Simulation summary

compound	method	remark	log10 kf(200 °C) in s⁻¹	log10 kf(300 °C) in s⁻¹	log10 kf(400 °C) in s⁻¹	log10 of the reverse reaction rate per site in s⁻¹ at unit coverages and 300 °C	log10 of the reaction probability per gas-surface collision at 300 °C
the reaction C2H4* → CH2CH* + H* on Al/Rh-terminated RhAl(110)	harmonic transition-state theory on r2SCAN+rVV10//rev-vdW-DF2	the same calculation in rev-vdW-DF2 missed its lab check on barriers	6.3	7.4	8.1	8.6	0.0